First-principles data

When Ta$_3$Ti in Fm$\bar{3}$m is calculated with DFT-LDA (remark: doubtful: it includes the strain energy of another functional's geometry), the energy of mixing from Ta and Ti in the Im-3m structure is 17.72 meV/atom.